Pd8In3Sn [P-6m2] | MACE-MPA-0 (machine-learned potential) | bulk modulus B 120 GPa
KLaRu2O6 [I-42m], under biaxial strain of +0.75% in the (001) plane | DFT-PBEsol | magnetization M 0.14 μ_B/atom